DFT results

We ran DFT (LDA) on the (100) surface of AlBAs2 [P-4m2] (16.4 Å thick) (remark: doubtful: it includes the strain energy of another functional's geometry) and found that its surface energy per unit area is 1.00 J/m2.
We ran r2SCAN+rVV10 on the (0001) surface of Pt7Pd2 [P-31m] (6.8 Å film) and found that its surface energy per unit area is 2.02 J/m2.
We ran hybrid DFT (HSE06) on the (11-20) surface of CaAlSiH [P3m1] (6.2 Å film) and found that its surface energy per unit area is 1.03 J/m2.
When the (010) surface of Ti2Cu3Al [Cmmm] (6.3 Å thick) is calculated with PET-OMat-S (machine-learned potential), the surface energy per unit area is 1.83 J/m2.
We ran DFT (r2SCAN) on the (100) surface of ordered Cd0.8Zn0.2S [Imm2] (8.1 Å thick) and found that its surface energy per unit area is 0.45 J/m2.
We ran hybrid DFT (HSE06) on the (11-20) surface of CdZn2S3 [R3m] (3.9 Å film) and found that its surface energy per unit area is 0.30 J/m2.
We ran DFT (LDA) on the (010) surface of BaNiGe [Pnma] (4.2 Å film) (remark: doubtful: it includes the strain energy of another functional's geometry) and found that its surface energy per unit area is 1.17 J/m2.
We ran MACE-MPA-0 (machine-learned potential) on the (0001) surface of La2Pd6P [R-3m] (11.3 Å thick) and found that its surface energy per unit area is 1.00 J/m2.
We ran DFT (PBEsol) on the (010) surface of Na3SbCo2O6 [C2/m] (13.6 Å thick) and found that its surface energy per unit area is 0.70 J/m2.
When the (010) surface of InGa2P2Sb [Cm] (8.2 Å thick) is calculated with vdW-DF (remark: doubtful: it includes the strain energy of another functional's geometry), the surface energy per unit area is 0.56 J/m2.
We ran hybrid DFT (HSE06) on the (100) surface of Sr2In3Bi2 [C2/m] (11.2 Å thick) (remark: doubtful: it includes the strain energy of another functional's geometry) and found that its surface energy per unit area is 0.37 J/m2.
When the (100) surface of BaZn3Ga [I4mm] (6.7 Å film) is calculated with PET-MAD-S 1.6 (machine-learned potential), the surface energy per unit area is 0.79 J/m2.
When the (010) surface of gallium niobate [Pnc2] (7.0 Å thick) is calculated with hybrid DFT (HSE06), the surface energy per unit area is 1.58 J/m2.
We ran HISS on the (010) surface of Sn6S2SeTe3 [C2/m] (12.9 Å film) (remark: doubtful: it includes the strain energy of another functional's geometry) and found that its surface energy per unit area is 0.05 J/m2.
We ran DFT (r2SCAN) on the (101) surface of Nb2Cu [I4/mcm] (13.3 Å thick) and found that its surface energy per unit area is 2.45 J/m2.
When the (101) surface of Hf4RhCu [P4/mmm] (12.2 Å thick) is calculated with r2SCAN+SOC (remark: doubtful: it includes the strain energy of another functional's geometry), the surface energy per unit area is 2.31 J/m2.
We ran r2SCAN+D3(BJ)-ATM on the (010) surface of MgCdSeTe [Cc] (13.2 Å film) and found that its surface energy per unit area is 0.45 J/m2.
When the (001) surface of SrCuS2 [Cmcm] (6.8 Å film) is calculated with DFT (r2SCAN), the surface energy per unit area is 0.74 J/m2.
We ran HISS on the (100) surface of Rb2TiCl4Br2 [I4/mmm] (3.6 Å thick) (remark: doubtful: it includes the strain energy of another functional's geometry) and found that its surface energy per unit area is 0.10 J/m2.
When the (11-20) surface of BaSbAs [P3m1] (12.0 Å thick) is calculated with hybrid DFT (HSE06) (remark: doubtful: it includes the strain energy of another functional's geometry), the surface energy per unit area is 0.23 J/m2.
When the (11-20) surface of beta-diniobium carbide (5.4 Å thick) is calculated with HISS (remark: doubtful: it includes the strain energy of another functional's geometry), the surface energy per unit area is 3.61 J/m2.
When the (100) surface of LaRhSn2 [Cmcm] (9.0 Å thick) is calculated with DFT (r2SCAN), the surface energy per unit area is 1.10 J/m2.
We ran vdW-DF on the (0001) surface of Au2In3 [P63/mmc] (6.6 Å film) (remark: doubtful: it includes the strain energy of another functional's geometry) and found that its surface energy per unit area is 0.51 J/m2.
We ran hybrid DFT (HSE06) on the (010) surface of V7Ru5 [Cmmm] (18.9 Å thick) (remark: doubtful: it includes the strain energy of another functional's geometry) and found that its surface energy per unit area is 2.63 J/m2.